{"compound": "slab of Si(111) whose top-layer atoms are each capped with one H", "system": "etch step (*Si)SiHCl2 + HCl(g) → *SiH + SiHCl3(g) (HCl breaking the last Si-Si back bond), 1.15 nm² surface cell", "method": "r²SCAN+rVV10", "remark": "its k-points omit Γ, so the gap may be too wide", "lowest unoccupied level of the slab (after the step, with any gaseous product gone, relative to vacuum) [eV]": -3.62}
{"compound": "α-cristobalite SiO2(101) with 4.9 Si-CH3 per nm²", "system": "etch step (*O)3Si(CH3) + H2O(g) → (*O)3Si(OH) + CH4(g) (H2O replacing CH3), 1.63 nm² surface cell", "method": "HSE06-D3(BJ)//r²SCAN+rVV10", "lowest unoccupied level of the slab (after the step, with any gaseous product gone, relative to vacuum) [eV]": -0.84}